{"compound": "loss of SiCl3 from Co(SiCl3)(CO)3 to give Co(CO)3 in the gas phase", "method": "ωB97M-V//ωB97X-D3(BJ)", "remark": "not checked against measurements; the double hybrid and the other functionals disagree", "D_0 [eV]": 2.22}
{"compound": "HEtCp molecule adsorbed on the (111) surface of rhodium", "system": "EtCpH: 1-ethylcyclopentadiene", "method": "detailed balance with unit sticking on rev-vdW-DF2", "remark": "this method missed its lab check on binding energies", "log10(kd/s⁻¹) for desorption at 200 °C": -7.0, "log10(kd/s⁻¹) for desorption at 300 °C": -2.5, "log10(kd/s⁻¹) for desorption at 400 °C": 0.7}